First-principles data

compound & symmetry & system & functional & remark & result \\
\hline
BSG (Si$_{30}$B$_{8}$O$_{72}$, B:Si = 4:15) & - & one NH3 molecule, at one cell's lowest site, centred 2.08 Å from the nearest atom of the undisturbed glass, closest contact N to B 1.64 Å & rev-vdW-DF2 on r2SCAN+rVV10 geometries & not checked against measurements; the glass is a bond-switching model & solution energy (from the free gas, negative if bound) -1.20 eV \\
MoN & Pnma & Pt on N's site & PBEsol on r2SCAN geometries & not checked against measurements; the perfect host can distort, which makes this less sure & solution energy (against bulk Pt and N2) 6.05 eV \\
vanadium disilicide (VSi$_{2}$) & P6$_{2}$22 & one He atom captured by the Si monovacancy, He next to 7 Si and 5 V, including the vacancy's formation, He taken from He gas, removed Si referred to the pure element & RPBE on rescaled r2SCAN geometries & not checked against measurements & solution energy (without zero-point energy) 4.15 eV; solution energy (with zero-point energy from r2SCAN) 4.23 eV \\
zirconium nitride (ZrN) & Fm-3m & substitutional niobium impurity at the zirconium site ($\mathrm{Nb_{Zr}}$), rich limits set by the pure elements or spontaneous vacancies, ignoring other compounds & optB86b-vdW on r2SCAN geometries & not checked against measurements & solution energy (Zr-rich, Nb from bulk Nb) 1.15 eV; solution energy (N-rich, Nb from bulk Nb) -1.66 eV \\
HfC & Fm-3m & interstitial Al & DFT-r2SCAN & not checked against measurements & solution energy (against bulk Al) 6.26 eV \\
trimolybdenum silicide (Mo$_{3}$Si) & Pm-3n & one C atom captured by the Mo monovacancy, C next to 1 Si and 5 Mo, including the vacancy's formation, C taken from CH4 with release of H2, removed Mo referred to the pure element & RPBE on rescaled r2SCAN geometries & not checked against measurements & solution energy (without zero-point energy) 4.76 eV; solution energy (with zero-point energy from r2SCAN) 4.17 eV \\
NiAl & Pm-3m & La on Al's site & optB86b-vdW on r2SCAN geometries & not checked against measurements & solution energy (against bulk La and bulk Al) 3.60 eV \\
an extra Ti atom in amorphous SiO2 & - & charge +1, Fermi level at mid-gap, mean over cells' lowest sites & PBEsol on r2SCAN geometries & not checked against measurements; a learned potential made the glass & solution energy (against bulk Ti) 1.06 eV; solution energy (against a free Ti atom) -4.77 eV \\
niobium disilicide (NbSi$_{2}$) & P6$_{2}$22 & substitutional tin impurity at the niobium site ($\mathrm{Sn_{Nb}}$) & PBEsol on r2SCAN geometries & not checked against measurements & solution energy (against bulk Sn and bulk Nb) 5.07 eV \\
Al3 Ni2 & P-3m1 & substitutional lanthanum impurity at the aluminum site ($\mathrm{La_{Al}}$), the lowest of the inequivalent sites, rich limits set by the pure elements or spontaneous vacancies, ignoring other compounds & RPBE on r2SCAN geometries & not checked against measurements & solution energy (Ni-rich, La from bulk La) 1.37 eV; solution energy (Al-rich, La from bulk La) 2.36 eV \\
Y_i in amorphous TiO$_{2}$ & - & charge +3, Fermi level at mid-gap, mean over cells' lowest sites & HSE06 on r2SCAN geometries & not checked against measurements; a learned potential made the glass; the glass settled further in some cells & solution energy (against a free Y atom) -13.75 eV \\
tantalum hemicarbide (Ta$_{2}$C) & P-3m1 & substitutional rhenium impurity at the tantalum site ($\mathrm{Re_{Ta}}$) & PBEsol on r2SCAN geometries & not checked against measurements & solution energy (against bulk Re and bulk Ta) 1.10 eV \\
molybdenum disilicide (MoSi$_{2}$) & I4/mmm & chlorine at an interstitial site ($\mathrm{Cl_{i}}$), most stable site, Cl taken from Cl2 gas & PBEsol on rescaled r2SCAN geometries & not checked against measurements & solution energy (without zero-point energy) 7.55 eV; solution energy (with zero-point energy from r2SCAN) 7.60 eV \\
Ti_i in amorphous LaAlO$_{3}$ & - & charge +2, Fermi level at mid-gap, mean over cells' lowest sites & DD-PBE0 on r2SCAN geometries & not checked against measurements; a learned potential made the glass & solution energy (against a free Ti atom) -6.45 eV \\
tungsten mononitride (WN) & Pm-3m & boron at an interstitial site ($\mathrm{B_{i}}$), most stable site, B next to 6 W, B taken from α-rhombohedral B & DFT-r2SCAN & not checked against measurements & solution energy (without zero-point energy) -0.28 eV \\
Nb4N3 & I4/mmm & interstitial Ga & optB86b-vdW on r2SCAN geometries & not checked against measurements & solution energy (against bulk Ga) 3.57 eV \\
titanium monosilicide (TiSi) & Pnma & substitutional hafnium impurity at the silicon site ($\mathrm{Hf_{Si}}$) & RPBE on r2SCAN geometries & not checked against measurements & solution energy (against bulk Hf and bulk Si) 3.65 eV \\
a-La$_{2}$Si$_{2}$O$_{7}$ & - & one N2 molecule, at one cell's lowest site, centred 2.59 Å from the nearest atom of the undisturbed glass, closest contact N to O 2.62 Å & PBE0-D3(BJ) on r2SCAN+rVV10 geometries & not checked against measurements; a learned potential made the glass; a lower site may be missing & solution energy (from the free gas, negative if bound) 0.13 eV \\
tantalum nitride (TaN) & P-6m2 & substitutional iron impurity at the nitrogen site ($\mathrm{Fe_{N}}$), rich limits set by the pure elements or spontaneous vacancies, ignoring other compounds & optB86b-vdW on r2SCAN geometries & not checked against measurements; may not be converged with the cell's size & solution energy (Ta-rich, Fe from bulk Fe) 6.27 eV; solution energy (N-rich, Fe from bulk Fe) 8.94 eV \\
palladium silicide (Pd$_{2}$Si) & P-62m & substitutional tin impurity at the silicon site ($\mathrm{Sn_{Si}}$), the lowest of the inequivalent sites & RPBE on r2SCAN geometries & not checked against measurements & solution energy (against bulk Sn and bulk Si) 0.42 eV \\
gold (Au) & Fm-3m & substitutional nickel impurity ($\mathrm{Ni_{Au}}$) & PBEsol on r2SCAN geometries & not checked against measurements & solution energy (against bulk Ni) 0.40 eV \\
trinickel silicide (Ni$_{3}$Si) & Pm-3m & substitutional manganese impurity at the silicon site ($\mathrm{Mn_{Si}}$), rich limits set by the pure elements or spontaneous vacancies, ignoring other compounds & PBEsol on r2SCAN geometries & not checked against measurements & solution energy (Ni-rich, Mn from bulk Mn) 0.12 eV; solution energy (Si-rich, Mn from bulk Mn) 2.24 eV \\
Al1 Os1 & Pm-3m & one He atom captured by the Al monovacancy, He next to 7 Al and 7 Os, one Os atom moved from its own site to a site of Al, including the vacancy's formation, He taken from He gas, removed Al referred to the pure element & r2SCAN+rVV10 on rescaled r2SCAN geometries & not checked against measurements & solution energy (without zero-point energy) 5.00 eV; solution energy (with zero-point energy from r2SCAN) 5.09 eV \\
tungsten carbide (WC) & P-6m2 & one F atom captured by the C monovacancy, F next to 6 W and 8 C, including the vacancy's formation, F taken from HF with release of H2, removed C referred to the pure element & DFT-r2SCAN & not checked against measurements & solution energy (without zero-point energy) 3.18 eV; solution energy (with zero-point energy) 3.13 eV \\
Al1 Mo3 & Pm-3n & substitutional potassium impurity at the molybdenum site ($\mathrm{K_{Mo}}$) & DFT-r2SCAN & not checked against measurements & solution energy (against bulk K and bulk Mo) 7.21 eV \\
ZrSi2 & Cmcm & interstitial Na & PBEsol on r2SCAN geometries & not checked against measurements; it pushes an atom of Si off its site & solution energy (against bulk Na) 4.49 eV \\
rhodium silicide (RhSi) & Pnma & substitutional yttrium impurity at the rhodium site ($\mathrm{Y_{Rh}}$) & PBEsol on r2SCAN geometries & not checked against measurements; may not be converged with the cell's size & solution energy (against bulk Y and bulk Rh) 2.68 eV \\
one Fe interstitial in carbon-doped oxide (SiCOH) with one in four bridges being CH$_{2}$ & - & charge 0, mean over cells' lowest sites & DD-PBE0 on r2SCAN geometries & not checked against measurements; the glass is a bond-switching model & solution energy (against a free Fe atom) -0.91 eV \\
Al1 C1 Ta2 & P6$_{3}$/mmc & substitutional beryllium impurity at the tantalum site ($\mathrm{Be_{Ta}}$) & RPBE on r2SCAN geometries & not checked against measurements & solution energy (against bulk Be and bulk Ta) 2.19 eV \\
Ni_i in amorphous Al$_{3}$O$_{3}$N & - & charge +2, Fermi level at mid-gap, mean over cells' lowest sites & r2SCAN+rVV10 on r2SCAN geometries & not checked against measurements; a learned potential made the glass; the glass settled further in some cells & solution energy (against bulk Ni) 2.23 eV; solution energy (against a free Ni atom) -2.62 eV \\
zirconium carbide (ZrC) & Fm-3m & nickel at an interstitial site ($\mathrm{Ni_{i}}$) & PBEsol on r2SCAN geometries & not checked against measurements & solution energy (against bulk Ni) 4.33 eV \\
aluminum (Al) & Fm-3m & bromine at an interstitial site ($\mathrm{Br_{i}}$), most stable site, Br next to 4 Al, Br taken from Br2 gas & DFT-r2SCAN & not checked against measurements; the small cell strains the interstitial, raising its energy & solution energy (without zero-point energy) 4.88 eV; solution energy (with zero-point energy) 4.91 eV \\